amorphous In-Zn-O with In:Zn = 5:1, In atom (bonded to 6 O; 2.73 Å from the defect) at an O vacancy holding two H (charge +2; as one H on metal and a hydroxyl; the missing O was bonded to 2 In and 1 Zn; nearest metals Zn at 1.9 Å, In at 2.3 Å, In at 2.5 Å, Zn at 2.7 Å and In at 3.4 Å)
functional: LAK on r2SCAN geometries
remark: such values missed their lab check, which had only other elements; a learned potential made the glass
¹¹⁵In NQCC (C_Q): 199 MHz

a-In<sub>2</sub>O<sub>3</sub>, In atom (bonded to 6 O; 3.13 Å from the defect) at interstitial H (charge -1; as H on metal; nearest metals In at 1.7 Å, In at 3.1 Å, In at 3.1 Å, In at 3.2 Å and In at 3.5 Å)
functional: LAK on r2SCAN geometries
remark: such values missed their lab check, which had only other elements; a learned potential made the glass; usually not the lowest form at this charge; includes a lasting rearrangement of the glass
¹¹⁵In NQCC (C_Q): 206 MHz

a-In–Ga–Zn–O with cation ratio In:Ga:Zn = 2:1:1, In atom (bonded to 7 O; 3.19 Å from the defect) at interstitial H (charge -1; as H on metal; nearest metals In at 1.8 Å, In at 2.1 Å, In at 2.8 Å, Ga at 3.1 Å and In at 3.2 Å)
functional: LAK on r2SCAN geometries
remark: such values missed their lab check, which had only other elements; a learned potential made the glass; usually not the lowest form at this charge
¹¹⁵In NQCC (C_Q): -257 MHz

amorphous In-Zn-O with In:Zn = 2:1, In atom (bonded to 5 O; to 6 O without the defect; 2.74 Å from the defect) at an O vacancy holding one H (charge +1; as H on metal; the missing O was bonded to 4 In and 1 Zn; nearest metals Zn at 2.1 Å, In at 2.3 Å, In at 2.3 Å, In at 2.5 Å and In at 2.7 Å)
functional: HSE06 on r2SCAN geometries
remark: such values missed their lab check, which had only other elements; a learned potential made the glass
¹¹⁵In NQCC (C_Q): 254 MHz

amorphous In-Ga oxide (In:Ga = 1:2), In atom (bonded to 5 O; to 6 O without the defect; 2.49 Å from the defect) at an O vacancy (charge +2; the missing O was bonded to 2 In and 1 Ga; nearest metals Ga at 2.0 Å, In at 2.1 Å, In at 2.5 Å, In at 3.0 Å and In at 3.2 Å)
functional: LAK on r2SCAN geometries
remark: such values missed their lab check, which had only other elements; a learned potential made the glass
¹¹⁵In NQCC (C_Q): 342 MHz

amorphous In-Ga-O with In:Ga = 2:1, In atom (bonded to 6 O; 2.38 Å from the defect) at an O vacancy (charge +2; the missing O was bonded to 2 In and 2 Ga; nearest metals Ga at 2.3 Å, Ga at 2.3 Å, In at 2.4 Å, In at 2.4 Å and In at 3.6 Å)
functional: HSE06 on r2SCAN geometries
remark: such values missed their lab check, which had only other elements; a learned potential made the glass
¹¹⁵In NQCC (C_Q): 197 MHz

amorphous In-Ga oxide (In:Ga = 1:1), In atom (bonded to 6 O; 2.64 Å from the defect) at an O vacancy holding two H (charge +2; as one H on metal and a hydroxyl; the missing O was bonded to 2 In and 1 Ga; nearest metals Ga at 1.8 Å, In at 2.3 Å, In at 2.9 Å, In at 3.7 Å and Ga at 3.7 Å)
functional: LAK on r2SCAN geometries
remark: such values missed their lab check, which had only other elements; a learned potential made the glass
¹¹⁵In NQCC (C_Q): -209 MHz

a-In–Ga–Zn–O with cation ratio In:Ga:Zn = 10:1:1, In atom (neighbours O at 2.05, 2.06, 2.13, 2.24 and 2.25 Å; nearest metal In at 3.10 Å; 3.58 Å from the defect) at an O vacancy (charge +2; the missing O was bonded to 2 In and 1 Ga; nearest metals Ga at 1.3 Å, In at 2.4 Å, In at 2.5 Å, Zn at 2.9 Å and In at 3.3 Å)
functional: LAK on r2SCAN geometries
remark: such values missed their lab check, which had only other elements; a learned potential made the glass; includes a lasting rearrangement of the glass
¹¹⁵In NQCC (C_Q): 280 MHz
electric-field-gradient (EFG) asymmetry η: 0.33

a-In–Ga–Zn–O with cation ratio In:Ga:Zn = 2:1:3, In atom (bonded to 5 O; to 6 O without the defect; 2.21 Å from the defect) at an O vacancy (charge +2; the missing O was bonded to 3 In and 1 Ga; nearest metals In at 2.2 Å, In at 2.3 Å, In at 2.5 Å, Ga at 2.6 Å and Ga at 3.1 Å)
functional: HSE06 on r2SCAN geometries
remark: such values missed their lab check, which had only other elements; a learned potential made the glass
¹¹⁵In NQCC (C_Q): 234 MHz

a-In–Ga–Zn–O with cation ratio In:Ga:Zn = 3:2:1, In atom (bonded to 6 O; 3.53 Å from the defect) at an O vacancy with one H 2.8 Å away (charge -1; as H on metal; the missing O was bonded to 4 In; the metals nearest to the vacant site are In at 1.7 Å, In at 2.0 Å, In at 2.2 Å, In at 2.4 Å and Ga at 3.4 Å)
functional: LAK on r2SCAN geometries
remark: such values missed their lab check, which had only other elements; a learned potential made the glass; it may ionize in a larger cell; metals trap two of the electrons, and in HSE06 such forms are almost never as stable as charge +1; the sign means little, as η is near 1
¹¹⁵In NQCC (C_Q): 154 MHz

a-In–Ga–Zn–O with cation ratio In:Ga:Zn = 3:1:2, In atom (bonded to 5 O; to 6 O without the defect; 2.45 Å from the defect) at an O vacancy (charge 0; the missing O was bonded to 3 In and 1 Ga; nearest metals In at 1.5 Å, Ga at 1.8 Å, In at 2.3 Å, In at 2.4 Å and Zn at 3.0 Å)
functional: HSE06 on r2SCAN geometries
remark: such values missed their lab check, which had only other elements; a learned potential made the glass; it may ionize in a larger cell
¹¹⁵In NQCC (C_Q): -133 MHz

amorphous In-Ga-Zn oxide (In:Ga:Zn = 4:1:1), In atom (bonded to 5 O; to 6 O without the defect; 2.30 Å from the defect) at an O vacancy (charge +2; the missing O was bonded to 2 In and 1 Zn; nearest metals In at 2.3 Å, Zn at 2.4 Å, In at 2.6 Å, Zn at 2.9 Å and In at 3.1 Å)
functional: HSE06 on r2SCAN geometries
remark: such values missed their lab check, which had only other elements; a learned potential made the glass; the sign means little, as η is near 1
¹¹⁵In NQCC (C_Q): 407 MHz